Simulation summary

r2SCAN+rVV10 predicts that SrAl2Te4 (P4/nbm) has a magnetic moment per atom of 0.00 μB/atom.

r²SCAN predicts that Cd2Ta2O7 (Fd-3m) has a magnetic moment per atom of 0.00 μB/atom.